Relaxed structures from a DFT study of Si on In's site at the P core of the perfect 60° dislocation in InP (F-43m)

They can include metastable forms and reference structures, such as a clean host or a free molecule. Learned potentials proposed many of the starting structures, and made any amorphous part.

The defect in the dipole's cell (In287P288Si, charge +1), relaxed in r2SCAN:
576
Lattice="19.6787 -20.5315 -0.9592 23.5939 20.5315 0.4259 0 0 16.707" pbc="T T T"
P 23.934 -3.85 -0.064
In 19.056 -2.976 -0.071
In 26.346 -2.992 -0.058
P 16.715 -3.888 0.036
P 21.715 -7.256 0.123
P 29.094 -7.197 0.136
In 24.122 -6.412 0.09
P 31.579 -3.572 0.091
P 21.504 -17.528 0.21
In 23.959 -16.653 0.199
P 24.134 -14.089 0.222
In 26.584 -13.267 0.227
P 26.646 -10.68 0.191
In 21.781 -9.817 0.2
In 29.081 -9.811 0.216
In 16.919 -6.424 0.209
In 31.522 -6.23 0.191
In 16.803 -16.678 0.271
P 16.948 -14.124 0.339
In 19.343 -13.24 0.263
P 19.38 -10.684 0.262
P 11.406 -0.589 0.252
In 14.631 -9.853 0.399
P 14.562 -7.323 0.407
In 34.207 -2.893 0.408
P 12.248 -10.708 0.534
In 12.036 -3.03 0.528
P 42.132 -0.46 0.586
In 37.466 0.441 0.617
In 9.81 -6.572 0.701
P 34.995 -0.413 0.696
P 7.416 -7.324 0.762
P 37.997 2.962 0.771
In 5.423 -2.923 0.943
In 33.447 4.068 0.943
In 35.858 7.305 0.889
P 9.719 -4.042 1.023
P 33.441 6.575 1.004
P 5.987 -0.428 1.131
In 8.5 0.319 1.136
In 1.304 0.475 1.106
P 31.089 3.188 1.071
In 31.021 10.683 1.109
P 9.196 2.824 1.211
In 28.659 7.358 1.178
P 28.624 9.886 1.209
In 11.782 3.576 1.281
P 11.768 6.229 1.256
P 26.312 6.427 1.304
In 14.183 7.196 1.319
P 14.209 9.815 1.257
P 21.493 9.814 1.342
In 16.646 10.668 1.325
In 23.89 10.696 1.309
P 16.732 13.253 1.327
In 26.362 14.158 1.301
P 16.853 2.95 1.441
In 26.446 3.88 1.357
P 19.116 6.387 1.381
In 21.52 7.251 1.369
P 23.969 13.255 1.35
In 19.179 14.094 1.367
P 19.413 16.658 1.435
P 26.612 16.706 1.424
In 21.871 17.549 1.439
P 14.911 -0.568 1.46
P 24.106 2.959 1.467
In 19.262 3.822 1.47
In 17.256 0.402 1.626
P 22.159 -0.466 1.719
P 29.32 -0.422 1.711
In 24.524 0.425 1.708
P 20.279 -3.85 2.041
In 22.664 -2.992 2
In 31.419 0.86 2.019
P 27.681 -3.808 2.068
In 15.522 -3.007 2.107
In 30.122 -2.898 2.117
P 25.378 -7.25 2.191
In 20.495 -6.401 2.207
In 27.801 -6.386 2.207
In 20.346 -16.655 2.306
P 20.52 -14.098 2.347
In 22.937 -13.231 2.312
P 22.992 -10.666 2.29
P 30.279 -10.736 2.317
In 25.416 -9.825 2.272
P 18.115 -7.276 2.3
P 32.735 -7.168 2.304
P 17.929 -17.566 2.352
In 15.805 -13.235 2.439
In 18.194 -9.824 2.357
P 15.811 -10.696 2.478
In 13.388 -6.5 2.512
In 35.207 -6.391 2.452
P 13.244 -3.978 2.522
P 35.398 -3.811 2.504
In 11.055 -9.924 2.639
In 37.916 -2.991 2.568
P 11.037 -7.412 2.715
P 38.559 -0.481 2.699
In 41.008 0.436 2.681
In 34.043 0.683 2.827
In 6.348 -6.408 2.873
In 36.946 3.926 2.874
P 6.628 -3.824 2.998
Si 8.82 -3.236 2.961
P 34.554 3.166 3.009
P 37.01 6.455 2.966
In 32.258 7.373 3.108
P 9.403 -0.978 3.213
P 2.432 -0.417 3.193
In 4.89 0.481 3.233
P 5.459 3 3.248
In 29.913 4.05 3.171
P 32.221 9.888 3.181
In 7.972 3.779 3.269
P 8.103 6.362 3.278
P 29.867 6.56 3.251
In 10.567 7.174 3.328
In 13.006 10.738 3.329
In 27.467 10.756 3.309
In 13.508 0.223 3.409
P 13.125 2.806 3.391
P 27.644 3.01 3.45
P 15.446 6.352 3.423
In 25.12 7.293 3.395
P 17.864 9.804 3.418
P 25.089 9.85 3.388
In 20.284 10.665 3.431
P 27.533 13.308 3.373
In 22.788 14.116 3.443
In 15.545 3.763 3.499
In 22.897 3.844 3.543
P 22.742 6.402 3.459
In 17.87 7.226 3.459
P 20.372 13.233 3.452
P 23.027 16.673 3.52
In 25.442 17.599 3.495
P 20.516 2.967 3.577
P 18.535 -0.46 3.756
P 25.758 -0.474 3.831
In 20.912 0.424 3.771
In 28.075 0.497 3.761
P 23.933 -3.851 4.115
In 19.052 -2.974 4.112
In 26.345 -2.993 4.12
P 16.707 -3.88 4.223
P 21.715 -7.256 4.303
P 29.095 -7.197 4.313
In 24.122 -6.412 4.268
P 31.579 -3.572 4.268
P 11.317 -0.713 4.325
P 21.505 -17.528 4.39
In 23.96 -16.652 4.383
P 24.134 -14.089 4.401
In 26.584 -13.268 4.402
In 19.343 -13.239 4.443
P 19.38 -10.683 4.443
P 26.646 -10.681 4.367
In 21.781 -9.817 4.378
In 29.081 -9.812 4.391
In 16.918 -6.418 4.388
In 31.522 -6.23 4.368
In 16.802 -16.677 4.451
P 16.947 -14.123 4.519
In 14.629 -9.853 4.58
P 14.562 -7.322 4.595
In 12.056 -3.124 4.604
In 34.207 -2.894 4.586
P 12.245 -10.705 4.719
In 9.812 -6.632 4.786
P 9.721 -4.1 4.809
P 42.132 -0.46 4.764
In 37.465 0.441 4.796
P 34.995 -0.413 4.874
P 7.407 -7.336 4.952
P 37.996 2.963 4.95
In 5.426 -2.906 5.095
In 33.447 4.068 5.12
In 35.857 7.308 5.072
P 31.089 3.188 5.247
P 33.44 6.575 5.181
P 6.047 -0.424 5.313
In 8.601 0.322 5.315
In 1.305 0.474 5.287
P 9.212 2.845 5.339
In 31.013 10.674 5.283
P 11.771 6.24 5.429
In 28.656 7.353 5.352
P 14.211 9.818 5.432
P 28.617 9.88 5.386
In 11.793 3.597 5.452
In 26.445 3.876 5.532
P 26.309 6.423 5.479
In 14.188 7.201 5.494
In 21.52 7.251 5.544
P 21.493 9.814 5.516
In 16.647 10.669 5.5
In 23.891 10.697 5.482
P 16.733 13.255 5.503
P 23.971 13.257 5.518
In 19.179 14.094 5.543
In 26.364 14.161 5.472
P 26.615 16.711 5.542
P 14.884 -0.559 5.628
P 16.851 2.948 5.618
P 24.105 2.957 5.643
In 19.261 3.82 5.646
P 19.115 6.386 5.556
P 19.413 16.658 5.612
In 21.871 17.549 5.616
In 17.241 0.397 5.792
P 22.157 -0.467 5.894
P 29.32 -0.423 5.888
In 24.522 0.423 5.884
P 20.277 -3.85 6.221
P 27.681 -3.808 6.245
In 22.662 -2.993 6.178
In 31.418 0.861 6.199
In 15.465 -3.007 6.277
In 30.123 -2.898 6.294
In 25.417 -9.825 6.449
P 25.378 -7.25 6.368
In 20.492 -6.401 6.385
In 27.801 -6.387 6.384
P 17.929 -17.566 6.531
In 20.347 -16.655 6.486
P 20.52 -14.098 6.526
In 22.937 -13.231 6.491
P 22.992 -10.667 6.468
P 30.281 -10.734 6.492
In 18.191 -9.821 6.535
P 18.111 -7.274 6.479
P 32.736 -7.166 6.48
In 15.804 -13.233 6.619
In 35.209 -6.39 6.629
P 15.808 -10.694 6.66
In 13.365 -6.488 6.69
P 13.175 -3.968 6.693
P 35.4 -3.81 6.681
In 37.918 -2.99 6.746
In 11.039 -9.884 6.81
P 10.999 -7.363 6.875
P 38.559 -0.479 6.878
In 41.009 0.437 6.859
In 34.042 0.683 7.004
In 6.281 -6.449 7.062
In 8.762 -3.167 7.066
In 36.945 3.927 7.052
P 37.01 6.456 7.147
P 6.377 -3.914 7.175
P 34.554 3.166 7.186
In 29.913 4.051 7.348
In 32.257 7.377 7.285
P 2.451 -0.423 7.363
In 4.913 0.47 7.404
P 5.471 2.994 7.423
In 7.988 3.764 7.434
P 8.108 6.354 7.447
P 29.866 6.561 7.427
P 32.217 9.892 7.357
P 9.527 -0.744 7.456
In 10.568 7.177 7.505
In 13.008 10.739 7.505
In 27.442 10.723 7.489
In 13.57 0.265 7.623
P 13.137 2.839 7.566
P 27.644 3.009 7.626
P 15.453 6.369 7.6
P 22.733 6.392 7.635
In 17.877 7.234 7.636
In 25.111 7.278 7.572
P 17.867 9.811 7.593
P 25.067 9.829 7.565
In 20.288 10.668 7.605
P 20.377 13.235 7.626
P 27.481 13.263 7.552
In 22.794 14.117 7.614
In 15.555 3.784 7.676
In 22.892 3.836 7.719
P 23.046 16.673 7.685
In 25.475 17.591 7.651
P 20.512 2.962 7.753
P 18.525 -0.46 7.926
In 20.904 0.418 7.944
In 28.074 0.496 7.938
P 25.757 -0.476 8.007
P 23.931 -3.853 8.292
In 19.031 -2.976 8.28
In 26.343 -2.994 8.297
In 24.121 -6.414 8.445
P 16.681 -3.877 8.386
P 31.581 -3.572 8.445
P 26.649 -10.684 8.541
P 21.712 -7.256 8.48
P 29.096 -7.196 8.49
In 31.524 -6.229 8.545
P 21.513 -17.535 8.563
In 16.801 -16.676 8.629
In 23.969 -16.657 8.557
P 24.138 -14.093 8.576
In 26.589 -13.273 8.573
In 19.342 -13.238 8.621
P 19.378 -10.681 8.62
In 21.779 -9.816 8.556
In 29.082 -9.811 8.568
In 16.903 -6.415 8.562
P 11.42 -0.633 8.582
P 16.946 -14.121 8.698
In 14.62 -9.843 8.757
P 14.544 -7.312 8.771
In 12.054 -3.081 8.825
In 34.211 -2.893 8.763
P 12.232 -10.687 8.886
P 42.141 -0.463 8.936
In 9.822 -6.616 9.006
In 37.465 0.443 8.973
P 7.411 -7.336 9.126
P 9.793 -4.127 9.133
P 34.995 -0.412 9.051
P 37.995 2.966 9.13
In 35.851 7.323 9.244
In 5.367 -2.928 9.289
In 33.446 4.07 9.296
P 31.088 3.188 9.423
P 33.439 6.577 9.357
P 6.044 -0.445 9.492
In 8.573 0.384 9.516
In 1.317 0.465 9.457
P 9.213 2.892 9.539
In 28.656 7.349 9.53
In 31.012 10.679 9.464
In 11.797 3.609 9.631
P 11.775 6.252 9.607
P 14.213 9.825 9.609
P 28.616 9.874 9.563
In 26.444 3.873 9.709
P 19.115 6.388 9.734
P 26.308 6.419 9.656
In 14.191 7.21 9.672
In 21.519 7.249 9.722
P 21.487 9.812 9.694
In 16.65 10.673 9.677
In 23.884 10.691 9.661
P 23.956 13.249 9.699
P 16.736 13.258 9.679
In 19.183 14.095 9.718
In 26.346 14.152 9.654
P 26.559 16.702 9.746
P 14.919 -0.553 9.823
P 16.855 2.956 9.795
P 24.103 2.954 9.82
In 19.264 3.823 9.824
P 19.423 16.658 9.785
In 21.885 17.546 9.784
In 17.264 0.407 9.98
P 22.153 -0.468 10.068
P 29.32 -0.423 10.064
In 24.519 0.421 10.059
P 20.263 -3.85 10.391
P 27.682 -3.809 10.421
In 22.652 -2.995 10.351
In 31.418 0.861 10.374
P 25.38 -7.254 10.544
In 15.492 -3.004 10.471
In 30.123 -2.898 10.47
P 22.994 -10.668 10.643
In 25.42 -9.831 10.625
In 20.484 -6.4 10.56
In 27.802 -6.388 10.561
P 17.933 -17.57 10.704
In 20.352 -16.66 10.657
P 20.524 -14.102 10.699
In 22.941 -13.233 10.665
P 30.282 -10.728 10.67
In 18.185 -9.818 10.71
P 18.101 -7.27 10.653
P 32.739 -7.163 10.657
In 15.799 -13.226 10.795
P 15.8 -10.685 10.837
In 35.212 -6.389 10.806
In 13.359 -6.472 10.876
P 13.208 -3.952 10.895
P 35.406 -3.809 10.858
In 37.928 -2.993 10.921
In 11.045 -9.898 11.002
In 41.012 0.432 11.03
P 11.01 -7.388 11.08
P 38.562 -0.481 11.051
In 6.282 -6.446 11.229
In 34.043 0.686 11.181
In 36.942 3.938 11.228
In 8.78 -3.179 11.288
P 37.002 6.469 11.322
P 6.382 -3.912 11.355
P 34.553 3.169 11.364
P 2.446 -0.426 11.544
In 29.913 4.048 11.525
In 32.256 7.375 11.462
P 32.218 9.888 11.534
P 9.528 -0.738 11.631
In 4.912 0.465 11.574
P 5.475 2.991 11.601
In 7.986 3.794 11.625
P 8.107 6.375 11.632
P 29.865 6.557 11.605
P 13.138 2.844 11.742
In 10.571 7.184 11.684
In 25.111 7.277 11.749
P 25.066 9.828 11.743
In 13.01 10.743 11.683
In 27.441 10.723 11.663
P 27.481 13.261 11.728
In 13.556 0.266 11.784
P 27.643 3.008 11.803
P 15.453 6.37 11.777
P 22.733 6.392 11.813
In 17.876 7.234 11.813
P 17.865 9.81 11.771
In 20.285 10.666 11.784
P 20.37 13.233 11.806
In 22.785 14.113 11.796
In 25.442 17.591 11.849
P 20.513 2.963 11.931
In 15.556 3.785 11.852
In 22.894 3.837 11.896
P 23.024 16.67 11.873
P 18.537 -0.459 12.111
In 20.913 0.42 12.125
In 28.073 0.495 12.114
P 25.756 -0.476 12.183
P 23.93 -3.853 12.463
In 19.039 -2.976 12.466
In 26.343 -2.994 12.471
In 24.121 -6.414 12.618
P 16.691 -3.875 12.585
P 31.581 -3.571 12.621
P 21.511 -17.535 12.74
In 23.967 -16.655 12.729
P 26.648 -10.684 12.723
In 21.78 -9.817 12.728
In 29.082 -9.811 12.747
P 21.712 -7.257 12.651
P 29.096 -7.196 12.667
In 16.904 -6.413 12.744
In 31.523 -6.229 12.722
In 16.803 -16.678 12.799
P 24.137 -14.091 12.753
In 26.588 -13.273 12.763
In 19.343 -13.24 12.791
P 19.379 -10.683 12.79
P 11.417 -0.622 12.769
P 16.948 -14.124 12.867
In 14.617 -9.834 12.939
In 34.211 -2.893 12.937
P 14.541 -7.302 12.957
In 12.054 -3.072 13.011
P 12.233 -10.683 13.085
P 42.133 -0.463 13.114
In 37.467 0.442 13.145
In 9.824 -6.603 13.19
P 34.996 -0.412 13.226
P 7.415 -7.333 13.296
P 37.996 2.964 13.298
P 9.794 -4.116 13.387
In 35.851 7.327 13.43
In 5.368 -2.931 13.461
In 33.447 4.072 13.474
P 33.44 6.579 13.536
In 1.306 0.467 13.631
P 31.089 3.192 13.603
In 31.014 10.681 13.637
P 6.034 -0.446 13.671
In 8.558 0.39 13.673
P 9.209 2.894 13.722
In 28.657 7.351 13.707
P 28.618 9.876 13.738
In 11.794 3.607 13.807
P 11.774 6.251 13.785
P 26.31 6.421 13.834
In 14.19 7.209 13.849
P 14.213 9.824 13.787
In 23.884 10.691 13.838
In 26.347 14.152 13.828
In 26.445 3.875 13.887
P 19.115 6.387 13.911
In 21.519 7.249 13.899
P 21.488 9.811 13.872
In 16.65 10.673 13.855
P 23.956 13.249 13.877
P 16.735 13.257 13.858
In 19.182 14.095 13.899
P 26.56 16.701 13.929
P 14.916 -0.557 13.993
P 16.854 2.952 13.972
P 24.105 2.956 13.997
In 19.262 3.822 14.001
P 19.421 16.658 13.969
In 21.884 17.545 13.977
P 22.158 -0.467 14.249
P 29.32 -0.421 14.241
In 17.261 0.403 14.157
In 24.523 0.423 14.238
In 22.665 -2.993 14.527
In 31.418 0.863 14.549
P 20.281 -3.852 14.567
P 27.681 -3.807 14.597
In 30.123 -2.897 14.646
P 25.378 -7.25 14.72
In 20.493 -6.402 14.735
In 27.801 -6.386 14.737
In 15.475 -3.002 14.661
In 20.347 -16.656 14.831
In 22.938 -13.231 14.841
P 22.992 -10.666 14.819
P 30.28 -10.735 14.849
In 25.417 -9.825 14.802
P 18.113 -7.277 14.824
P 32.736 -7.167 14.835
P 17.93 -17.567 14.88
P 20.521 -14.099 14.875
In 18.193 -9.824 14.884
In 15.806 -13.234 14.967
P 15.81 -10.695 15.004
In 35.208 -6.39 14.983
P 35.399 -3.81 15.035
In 13.357 -6.456 15.061
P 13.176 -3.934 15.108
In 37.918 -2.99 15.098
In 11.041 -9.868 15.194
P 38.559 -0.48 15.228
In 41.01 0.436 15.209
P 10.998 -7.347 15.288
In 6.285 -6.449 15.395
In 34.043 0.683 15.356
In 36.946 3.926 15.402
P 6.385 -3.915 15.534
In 8.768 -3.148 15.52
P 34.554 3.166 15.539
P 37.011 6.454 15.493
In 32.26 7.381 15.64
P 2.43 -0.422 15.721
In 4.883 0.477 15.734
In 29.914 4.054 15.704
P 32.22 9.897 15.711
P 9.533 -0.72 15.793
P 5.466 2.994 15.778
In 7.985 3.765 15.819
P 8.107 6.354 15.818
P 29.869 6.565 15.783
In 27.444 10.725 15.838
P 13.134 2.838 15.919
In 10.568 7.174 15.863
In 25.112 7.279 15.926
P 17.866 9.81 15.949
P 25.069 9.83 15.919
In 13.007 10.738 15.861
P 27.484 13.264 15.903
In 13.557 0.262 15.953
P 27.645 3.012 15.981
In 15.553 3.782 16.029
P 15.452 6.367 15.954
P 22.734 6.394 15.99
In 17.876 7.233 15.99
In 20.287 10.667 15.962
P 20.375 13.234 15.985
In 22.792 14.116 15.977
In 25.473 17.588 16.046
P 20.514 2.964 16.108
In 22.894 3.838 16.073
P 23.045 16.672 16.061
P 18.536 -0.461 16.289
In 20.912 0.421 16.302
In 28.076 0.498 16.292
P 25.759 -0.473 16.361
